Simulation summary

We ran our DFT code (PBEsol) on GaN: GaN with 1 C and 1 Mg added, and 2 Ga and 1 N removed, in charge state −2, structure d8c690 and found that its energy relative to the starting structure is -1.06 eV.

When GaSb, doped with 10^18.93 cm⁻³ Zn, grown at 700 °C with anion share 0.5 is calculated with VASP (PBEsol), the log10 of the hole concentration in cm⁻³ is 19.58, the thermal ionisation energy of the acceptor is 0.0105 eV and the solid solubility as log10(atoms/cm³) is 20.69.

When the (110) surface of ThOsSi3 in I4mm is calculated with r2SCAN meta-GGA, the surface energy is 1.66 J m-2.

We ran DD-r2SCANH with spin-orbit coupling on Cs3As2Cl9 in R3m and found that its calculated band-gap energy is 4.80 eV.